{"formula": "GaSb", "sg": "F-43m, no. 216", "case": "Shockley partial with its Burgers vector at 30° to the dislocation line, Burgers vector 1/6⟨112⟩, line along ⟨110⟩, glide plane (111), core structure: Ga core: glide set, with its core atoms paired along the line; Sb core: glide set, unreconstructed, dipole array with cores 21 Å apart", "xc": "HSE06 on r2SCAN geometries", "remark": "this method missed its lab check; the cell has little or no gap, so it may not be converged; bands overlap or are partly filled", "energy of the highest occupied state above the bulk valence band maximum, taken over both cores, for a bulk band gap of 0.78 eV [eV]": 0.05, "lowest unoccupied level relative to the bulk VBM (over both cores, bulk band gap 0.78 eV) [eV]": 0.13}